Computed values

Compound  Space group  Functional  Result
SnSiSe$_2$  Pmc2$_1$, orthorhombic  the study of doping limits (r²SCAN, against HSE06's band edges)  n-type doping limit below the conduction band minimum 0.70 eV; p-type doping limit relative to the valence band maximum -0.15 eV
RbScO$_2$  R$\bar{3}$m, rhombohedral  the study of doping limits (r²SCAN, against HSE06's band edges)  n-type doping limit below the conduction band minimum 1.83 eV; p-type doping limit relative to the valence band maximum 0.53 eV
CaB$_2$C$_6$  Fmm2, orthorhombic  the study of doping limits (r²SCAN, against HSE06's band edges)  n-type doping limit below the conduction band minimum -0.59 eV; p-type doping limit relative to the valence band maximum 0.50 eV; larger of the n-type and p-type doping limits 0.50 eV
Cu$_2$InBS$_4$  I$\bar{4}$, tetragonal  the study of doping limits (r²SCAN, against HSE06's band edges)  n-type doping limit below the conduction band minimum 1.19 eV; p-type doping limit relative to the valence band maximum -0.11 eV; minimum of the electron and hole doping limits -0.11 eV
Zn3BeTe4  P-43m  the study of doping limits (r²SCAN, against HSE06's band edges)  n-type doping limit below the conduction band minimum 0.98 eV; p-type doping limit relative to the valence band maximum -0.64 eV; larger of the n-type and p-type doping limits 0.98 eV
LiGeTaO$_5$  C2/c, monoclinic  the study of doping limits (r²SCAN, against HSE06's band edges)  n-type doping limit below the conduction band minimum 1.58 eV
Cd$_2$Ge$_2$As$_3$P  C2, monoclinic  the study of doping limits (r²SCAN, against HSE06's band edges)  n-type doping limit below the conduction band minimum -0.45 eV; p-type doping limit relative to the valence band maximum -0.23 eV
CdBe$_4$Te$_5$  I$\bar{4}$m2, tetragonal  the study of doping limits (r²SCAN, against HSE06's band edges)  n-type doping limit below the conduction band minimum 1.03 eV
Cu$_2$In$_2$TeS$_3$  C2, monoclinic  the study of doping limits (r²SCAN+rVV10, against HSE06's band edges)  n-type doping limit below the conduction band minimum -0.09 eV; p-type doping limit relative to the valence band maximum -0.15 eV; minimum of the electron and hole doping limits -0.15 eV
BaGa2SiS6  P1  the study of doping limits (r²SCAN, against HSE06's band edges)  n-type doping limit below the conduction band minimum 1.12 eV; p-type doping limit relative to the valence band maximum 1.18 eV; larger of the n-type and p-type doping limits 1.18 eV
MgSnAsP  I2$_1$2$_1$2$_1$, orthorhombic  the study of doping limits (r²SCAN, against HSE06's band edges)  n-type doping limit below the conduction band minimum -0.073 eV; p-type doping limit relative to the valence band maximum 0.55 eV
NdGaTe$_2$  P2$_1$/m, monoclinic  the study of doping limits (r²SCAN+rVV10, against HSE06's band edges)  n-type doping limit below the conduction band minimum 0.41 eV; p-type doping limit relative to the valence band maximum -0.04 eV; minimum of the electron and hole doping limits -0.04 eV
LiPN2  I-42d  the study of doping limits (r²SCAN, against HSE06's band edges)  n-type doping limit below the conduction band minimum 0.30 eV; p-type doping limit relative to the valence band maximum 0.82 eV; minimum of the electron and hole doping limits 0.30 eV
BaCaAl4O8  Imm2  the study of doping limits (r²SCAN, against HSE06's band edges)  n-type doping limit below the conduction band minimum -0.02 eV
CaGeO$_3$ perovskite  Pnma, orthorhombic  the study of doping limits (r²SCAN, against HSE06's band edges)  n-type doping limit below the conduction band minimum -0.22 eV; p-type doping limit relative to the valence band maximum 1.16 eV
CaHo$_2$Te$_2$Se$_2$  P2/m, monoclinic  the study of doping limits (r²SCAN+rVV10, against HSE06's band edges)  n-type doping limit below the conduction band minimum -0.36 eV; p-type doping limit relative to the valence band maximum 0.74 eV